CrAg8 (I4/mmm) was studied in DFT-r2SCAN, where its interband ε2 (0.5 eV) equals 120, its interband ε2 (0.75 eV) equals 74, its interband ε2 (1 eV) equals 31, its interband ε2 (1.25 eV) equals 16, its interband ε2 (1.5 eV) equals 11 and its interband ε2 (2 eV) equals 6.5.

Within DFT-r2SCAN, tetragonal Hf₁₂In₃Bi (P4/mmm) is found to have an interband ε2 (0.5 eV) of 80, an interband ε2 (0.75 eV) of 60, an interband ε2 (1 eV) of 53, an interband ε2 (1.25 eV) of 42, an interband ε2 (1.5 eV) of 31 and an interband ε2 (2 eV) of 20.

Within DFT-r2SCAN, tetragonal Mg₂InSn₂ (P4/mbm) is found to have an interband ε2 (0.5 eV) of 93, an interband ε2 (0.75 eV) of 42, an interband ε2 (1 eV) of 21, an interband ε2 (1.25 eV) of 20, an interband ε2 (1.5 eV) of 27 and an interband ε2 (2 eV) of 39.

Within r2SCAN+rVV10, GaBi (C2/m) is found to have an interband ε2 (0.5 eV) of 72, an interband ε2 (0.75 eV) of 38, an interband ε2 (1 eV) of 35, an interband ε2 (1.25 eV) of 31, an interband ε2 (1.5 eV) of 35 and an interband ε2 (2 eV) of 21.

Within DFT-r2SCAN, monoclinic La₂ScAl (P2₁/m) is found to have an interband ε2 (3 eV) of 13 and an interband ε2 (5 eV) of 4.6.

Within DFT-r2SCAN, tetragonal Ta₅W₄ (I4/mmm) is found to have an interband ε2 (0.5 eV) of 67, an interband ε2 (0.75 eV) of 51, an interband ε2 (1 eV) of 33, an interband ε2 (1.25 eV) of 26, an interband ε2 (1.5 eV) of 19 and an interband ε2 (2 eV) of 20.

orthorhombic CaZnSb₂ (Pnma) was studied in r2SCAN+rVV10, where its interband ε2 (3 eV) equals 28 and its interband ε2 (5 eV) equals 9.0.

Within DFT-r2SCAN, SrPtSn2 (Immm) is found to have an interband ε2 (3 eV) of 12 and an interband ε2 (5 eV) of 6.7.

Within r2SCAN+rVV10, rhombohedral Zr₂Te₃ (R-3) is found to have an interband ε2 (3 eV) of 9.1 and an interband ε2 (5 eV) of 10.

orthorhombic Pd₃Au₂B (Immm) was studied in DFT-r2SCAN, where its interband ε2 (0.5 eV) equals 51, its interband ε2 (0.75 eV) equals 53, its interband ε2 (1 eV) equals 30, its interband ε2 (1.25 eV) equals 21, its interband ε2 (1.5 eV) equals 15 and its interband ε2 (2 eV) equals 13.

Within DFT-r2SCAN, BaLaPt8B2 (P6/mmm) is found to have an interband ε2 (3 eV) of 16 and an interband ε2 (5 eV) of 6.6.

tetragonal Y₂Ti₂O₅Te₂ (I4/mmm) was studied in r2SCAN+rVV10, where its interband ε2 (0.5 eV) equals 1.5, its interband ε2 (0.75 eV) equals 0.15, its interband ε2 (1 eV) equals 0.33, its interband ε2 (1.25 eV) equals 1.0, its interband ε2 (1.5 eV) equals 1.6 and its interband ε2 (2 eV) equals 2.0.

Within r2SCAN+rVV10, BaAsF (C2/m) is found to have an interband ε2 (0.5 eV) of 1.5, an interband ε2 (0.75 eV) of 3.1, an interband ε2 (1 eV) of 5.7, an interband ε2 (1.25 eV) of 6.3, an interband ε2 (1.5 eV) of 7.7 and an interband ε2 (2 eV) of 7.6.

Within DFT-r2SCAN, orthorhombic Au₄Al₃Sn (Pmm2) is found to have an interband ε2 (0.5 eV) of 105, an interband ε2 (0.75 eV) of 65, an interband ε2 (1 eV) of 51, an interband ε2 (1.25 eV) of 33, an interband ε2 (1.5 eV) of 26 and an interband ε2 (2 eV) of 21.

Within DFT-r2SCAN, tetragonal NpFe₂Si₂ (I4/mmm) is found to have an interband ε2 (0.5 eV) of 61, an interband ε2 (0.75 eV) of 46, an interband ε2 (1 eV) of 35, an interband ε2 (1.25 eV) of 25, an interband ε2 (1.5 eV) of 23 and an interband ε2 (2 eV) of 17.

Within DFT-r2SCAN, tetragonal BaRh₂P₄ (I4/mmm) is found to have an interband ε2 (3 eV) of 8.9 and an interband ε2 (5 eV) of 7.5.

hexagonal TiTa₂AlC₂ (P6₃/mmc) was studied in DFT-r2SCAN, where its interband ε2 (3 eV) equals 18 and its interband ε2 (5 eV) equals 10.

Within DFT-r2SCAN, orthorhombic CaPd₄ (Imma) is found to have an interband ε2 (3 eV) of 10 and an interband ε2 (5 eV) of 5.7.

rhombohedral Ba₂CuZn₆Al (R-3m) was studied in DFT-r2SCAN, where its interband ε2 (0.5 eV) equals 88, its interband ε2 (0.75 eV) equals 57, its interband ε2 (1 eV) equals 36, its interband ε2 (1.25 eV) equals 30, its interband ε2 (1.5 eV) equals 32 and its interband ε2 (2 eV) equals 20.

Within DFT-r2SCAN, orthorhombic TmNiGa₄ (Cmcm) is found to have an interband ε2 (0.5 eV) of 68, an interband ε2 (0.75 eV) of 55, an interband ε2 (1 eV) of 38, an interband ε2 (1.25 eV) of 33, an interband ε2 (1.5 eV) of 33 and an interband ε2 (2 eV) of 28.

AgMn2Cl6 (P-31m) was studied in r2SCAN+U, where its interband ε2 (0.5 eV) equals 18, its interband ε2 (0.75 eV) equals 2.9, its interband ε2 (1 eV) equals 1.0, its interband ε2 (1.25 eV) equals 2.3, its interband ε2 (1.5 eV) equals 1.2 and its interband ε2 (2 eV) equals 0.69.

Within DFT-r2SCAN, orthorhombic Ag₄AuZn (Amm2) is found to have an interband ε2 (3 eV) of 3.0 and an interband ε2 (5 eV) of 3.9.

Within DFT-r2SCAN, β-diniobium nitride is found to have an interband ε2 (0.5 eV) of 24, an interband ε2 (0.75 eV) of 21, an interband ε2 (1 eV) of 25, an interband ε2 (1.25 eV) of 35, an interband ε2 (1.5 eV) of 37 and an interband ε2 (2 eV) of 26.

Within DFT-r2SCAN, monoclinic Mg₂Pd₈Sn (C2/m) is found to have an interband ε2 (0.5 eV) of 74, an interband ε2 (0.75 eV) of 47, an interband ε2 (1 eV) of 35, an interband ε2 (1.25 eV) of 26, an interband ε2 (1.5 eV) of 24 and an interband ε2 (2 eV) of 17.

Within DFT-r2SCAN, cubic ScRh₃C (Pm-3m) is found to have an interband ε2 (3 eV) of 18 and an interband ε2 (5 eV) of 7.0.

Within DFT-r2SCAN, Hf2Zn2In (P4/mbm) is found to have an interband ε2 (0.5 eV) of 20, an interband ε2 (0.75 eV) of 34, an interband ε2 (1 eV) of 42, an interband ε2 (1.25 eV) of 43, an interband ε2 (1.5 eV) of 33 and an interband ε2 (2 eV) of 18.

tetragonal Ti₄NbAl₃ (P4/mmm) was studied in DFT-r2SCAN, where its interband ε2 (3 eV) equals 18 and its interband ε2 (5 eV) equals 8.3.

Y4Ga2Sn5 (P2/m) was studied in DFT-r2SCAN, where its interband ε2 (3 eV) equals 15 and its interband ε2 (5 eV) equals 7.3.

Within DFT-r2SCAN, YU3P4 (Cmmm) is found to have an interband ε2 (3 eV) of 9.6 and an interband ε2 (5 eV) of 7.6.

tetragonal Ba₄HgIn (P4/mmm) was studied in DFT-r2SCAN, where its interband ε2 (3 eV) equals 4.9 and its interband ε2 (5 eV) equals 2.8.

Within DFT-r2SCAN, tetragonal TaVRh (P4mm) is found to have an interband ε2 (0.5 eV) of 72, an interband ε2 (0.75 eV) of 46, an interband ε2 (1 eV) of 52, an interband ε2 (1.25 eV) of 45, an interband ε2 (1.5 eV) of 38 and an interband ε2 (2 eV) of 30.

TiRhSi2 (Pnma) was studied in DFT-r2SCAN, where its interband ε2 (0.5 eV) equals 39, its interband ε2 (0.75 eV) equals 28, its interband ε2 (1 eV) equals 19, its interband ε2 (1.25 eV) equals 17, its interband ε2 (1.5 eV) equals 17 and its interband ε2 (2 eV) equals 30.